Simulation summary

Within optB88-vdW//rev-vdW-DF2, the reaction Mo(CH3C(CH2)(CH3)N)((CH3)3CN)(N(CH3)2)2* → Mo((CH3)3CN)(N(CH3)2)2* + CH3C(CH2)(CH3)N* on Si-terminated tetragonal MoSi2(112) (remark: the same calculation in rev-vdW-DF2 missed its lab check; the barrier may be far too high, as the path may not begin at the reactant's lowest pose) is found to have an Ea from the adsorbed reactant of 1.49 eV.
the dissociation of adsorbed SiCl2SiCl3 into adsorbed SiCl3 and SiCl2 on Si-terminated C49 TiSi2(021) (lattice parameters a < c < b) was studied in optB88-vdW//rev-vdW-DF2 (remark: the same calculation in rev-vdW-DF2 missed its lab check), where its Ea from the adsorbed reactant equals 0.65 eV.
Within r2SCAN+rVV10//rev-vdW-DF2, the BCl(a) → B(a) + Cl(a) dissociation step on the W(110) facet (remark: the same calculation in rev-vdW-DF2 missed its lab check) is found to have an Ea from the adsorbed reactant of 0.54 eV.
Within rev-vdW-DF2, the reaction Si2* → 2 Si* on Co/Si-terminated CoSi(100) (remark: this method missed its lab check; the saddle has no imaginary mode on a rigid slab; the top lies below the separated reactants or products) is found to have an Ea from the adsorbed reactant of 0.29 eV.
Within optB88-vdW//rev-vdW-DF2, the elementary step SiH2F* → SiHF* + H* on the Ru/Si-terminated (110) surface of RuSi in the CsCl structure type (remark: the same calculation in rev-vdW-DF2 missed its lab check) is found to have an Ea from the adsorbed reactant of 0.57 eV.
Ir(111): CCH2CH2C* → 2 CH2C* was studied in RPBE//rev-vdW-DF2, where its Ea from the adsorbed reactant equals 1.57 eV.
CH3CH2C* → CH3CHC* + H* on Si-terminated TiSi(210) (b < c < a) was studied in rev-vdW-DF2 (remark: this method missed its lab check), where its Ea from the adsorbed reactant equals 0.56 eV.
Within r2SCAN+rVV10//rev-vdW-DF2, the reaction MoO(NH2)(OH)* → MoO(NH2)* + OH* on Mo/N-terminated β-Mo2N(001) (remark: the same calculation in rev-vdW-DF2 missed its lab check) is found to have an Ea from the adsorbed reactant of 0.46 eV.